{"formula": "ordered In0.5Al0.5N", "sg": "#33", "case": "Mn on the In site (MnIn)", "xc": "r2SCAN with HSE06 band edges", "emission FWHM at 300 K for hole capture in charge state 0 [eV]": 0.45}